DFT results

Crystal & Symmetry & System & Method & Remark & Result \\
\hline
perovskite PbTiO3 & - & (111) film at +2% biaxial strain, space group Cm, pseudocubic axes a ≤ b ≤ c, single domain at 0 K and fixed strain & r2SCAN+rVV10 with PBEsol's Born charges and ε∞ & this method missed its lab check; the cell is polar, so this may be a frozen ferroelectric's response & average static dielectric constant 189; total (electronic + ionic) out-of-plane dielectric constant 157; a-axis static dielectric constant 263; static relative permittivity along the b axis 263; ε_c(0) 41.3 \\
wurtzite gallium mononitride & - & Co-for-Ga substitution, charge +1, spin 5/2, about C3v symmetry, nucleus: Co with 4 N at 1.90 to 1.91 Å, part of the defect and with the most spin & r2SCAN on HSE06 geometries & transition-metal guests' couplings missed their lab check; the orbital term is left out, and may be large; in a test radical the isotropic part was over 25% off the all-electron value & ⁵⁹Co isotropic hyperfine parameter a -105 MHz; ⁵⁹Co dipolar hyperfine term A_dip (A_∥ = A_iso + 2A_dip) 0.67 MHz \\
diamond-cubic germanium & Fd-3m & substitutional Ga neighboring substitutional P, in its lowest form at each charge & r2SCAN & - & V_rel (q = 0) -4.4 Å³; dE_f/dε for biaxial strain in the (001) plane, tension positive, q = 0 25 meV/%; strain coefficient of the formation energy for uniaxial stress along [110], tension positive, charge state q = 0 12 meV/% \\
bixbyite diindium trioxide & - & Zr-for-In substitution neighboring an In vacancy, charge -1, spin 1/2, on the In site with 6 O at a mean 2.18 Å and the In site with 6 O at a mean 2.19 Å, about C1 symmetry, nucleus: O with 4 In at 2.14 to 2.27 Å, 2.67 Å from the atom with the most spin & HSE06 & this charge is never the stable one & local p-channel spin population (PAW-sphere projection) 0.036 electrons \\